Crystal, Space group, Case, Functional, Remark, Result
a free-standing (100) film of 8 cation layers cut from anatase (I41/amd) TiO2, -, "2×1 cell, with 4 × (O replaced by NH) on each face per 72 Å² cell", r2SCAN+rVV10, not checked against measurements, "percentage change from bulk in the separation of cation layers 1 and 2 (labelled from the surface inwards, mean of upper and lower faces) -9.7 %; percentage change from bulk in the separation of cation layers 2 and 3 (labelled from the surface inwards, mean of upper and lower faces) 5.9 %; percentage change from bulk in the separation of cation layers 3 and 4 (labelled from the surface inwards, mean of upper and lower faces) -3.6 %; percentage change from bulk in the separation of cation layers 4 and 5 (labelled from the surface inwards, mean of upper and lower faces) 3.7 %"
t-phase ZrO2 (P42/nmc) with 9.38% Cd (cation-site basis) and 4.69% compensating O vacancies (O-site basis), -, "cell and ions relaxed to zero stress, single Zr29Cd3O61 SQS cell", DFT-PBEsol, "not checked against measurements; the tetragonal cell is distorted, and is tetragonal only on average", calculated band gap (counting any defect levels) 3.34 eV
gaseous MoI5, -, -, PBE0-D3(BJ), -, "shortest Mo-I distance, centre to ligand 2.526 Å; longest center-to-ligand Mo-I distance 2.642 Å; intrinsic atomic orbital (IAO) charge of the central Mo atom 0.65 e; QTAIM charge on the central Mo 1.30 e"
"zinc and niobium co-doped zinc blende GaN, 16.7 at.% Zn and 8.33 at.% Nb on the cation sublattice", -, "cell and ions relaxed to zero stress, single Ga36Zn8Nb4N48 SQS cell", DFT-PBEsol, not checked against measurements, a-axis length 4.542 Å
amorphous In-Ga-Zn oxide (In:Ga:Zn = 2:1:2), -, "O atom (bonded to 1 In, 1 Ga and 1 Zn at 1.85 to 2.17 Å), defect-free, quenched sample 3", LAK on r2SCAN geometries, such values missed their lab check; a learned potential made the glass, ¹⁷O quadrupole coupling constant (C_Q) 4.33 MHz
Mo(C6H6)2 adsorbed on amorphous SiO2 with 4.1 Si-CH3 per nm², -, "coverage 0.69 per nm², intact", HSE06-D3//r2SCAN+rVV10, "not checked against measurements; one small patch, and a learned potential made the glass", adsorbate binding energy E_b (more negative = stronger binding) -0.64 eV
cubic zinc(II) selenide, -, "interstitial hydrogen complexed with a selenium monovacancy, charge +1, C2v symmetry, local vibrational mode: the highest of 3, an asymmetric Zn-H-Zn stretch", PBEsol at r2SCAN's lattice, "rough, as the stretch pulls hard on its neighbours", vibrational wavenumber in the harmonic approximation using a cell with 64 sites and a single k point 1146 1/cm
bare (110) face of tungsten, -, "reaction Ta(NMe2)5 → Ta(NMe2)4* + NMe2* (Ta(NMe2)5 = pentakis(dimethylamido)tantalum) at a full inhibitor layer of (dimethylamino)trimethylsilane (bound by SiMe3(NMe2) → SiC5H14N* + ½ H2; 2.0 per nm²), 1.48 nm² supercell", rev-vdW-DF2//r2SCAN+rVV10, "not checked against measurements; the inhibitors move aside, over an unknown barrier", "transition-state energy relative to the separated reactants 2.40 eV; surface reaction barrier starting from the adsorbed state 2.94 eV; inhibitor-induced shift in transition-state energy (inhibited minus uninhibited surface, each at its best site) 4.44 eV"
gaseous Rh(NMe2)3, -, name: tris(dimethylamido)rhodium, binary-encounter-Bethe (BEB) theory on Hartree-Fock orbitals with an ωB97M-V threshold, not checked against measurements; Hartree-Fock's electronic state may differ from DFT's, total electron-impact ionization cross section at the peak 29.0 Å²; incident electron energy at maximum ionization cross section 77 eV
the reaction CH2NH* → CH2N* + H* on Si-terminated HfSi(210) (axes b < c < a), -, -, rev-vdW-DF2, not checked against measurements, Δ_rE for separately adsorbed species -0.21 eV
TiSnSb, Fddd, "r2SCAN structure, axes a < b < c", DFT-HSE06, -, G/A (ballistic) across (001) 0.276 ×10¹⁵ S/m²; G/A (ballistic) across (100) 0.356 ×10¹⁵ S/m²; G/A (ballistic) across (010) 0.375 ×10¹⁵ S/m²; G/A (ballistic) across (110) 0.367 ×10¹⁵ S/m²; G/A (ballistic) across (101) 0.353 ×10¹⁵ S/m²; G/A (ballistic) across (011) 0.361 ×10¹⁵ S/m²
amorphous In2O3, -, "In atom (bonded to 5 O; 3.19 Å from the defect) at interstitial H (charge -1; as H on metal; nearest metals In at 1.9 Å, In at 2.0 Å, In at 2.9 Å, In at 3.0 Å and In at 3.2 Å)", HSE06 on r2SCAN geometries, "such values missed their lab check, which had only other elements; a learned potential made the glass; usually not the lowest form at this charge; the sign means little, as η is near 1", ¹¹⁵In quadrupolar coupling constant C_Q 164 MHz
indium gallium zinc oxide, R3m, silver-on-gallium substitution, DFT-HSE06, -, nearest-neighbor Ag-O distance (charge state 0) 1.95 Å; displacement of Ag from the lattice site in charge state 0 0.02 Å; nearest-neighbor Ag-O distance (charge state -1) 2.08 Å; displacement of Ag from the lattice site in charge state -1 0.04 Å
SiCH3(ads) → CH3(ads) + Si(ads) on the Ni(111) surface, -, -, harmonic transition-state theory on r2SCAN+rVV10//rev-vdW-DF2, the same calculation in rev-vdW-DF2 missed its lab check on barriers, "log10 of the forward rate constant in s⁻¹ at 200 °C -2.3; log10 of the forward rate constant in s⁻¹ at 300 °C 0.3; log10 of the forward rate constant in s⁻¹ at 400 °C 2.2; log10 of the reverse rate coefficient in s⁻¹ per surface site at 300 °C, for unit coverages of the reacting species 6.0"
"H-covered TiN(100) at a coverage of 8.4 H atoms/nm², starting from the clean surface", -, 0.71 nm² surface cell, r2SCAN+rVV10, "a rebuilt layer, which a real surface needn't reach", average Bader charge on added H atoms coordinated to 1 N 0.41 e; average H-N distance for added H with 1 bonded N neighbors 1.023 Å
Al(CH3CH(CH2)CH3)2(acac)* → Al(CH3CH(CH2)CH3)(acac)* + CH3CH(CH2)CH3* on the Al/Ir-terminated IrAl(110) surface, -, acac: acetylacetonate, RPBE//rev-vdW-DF2, this method puts whole depositions too far uphill, Δ_rE for separately adsorbed species -1.01 eV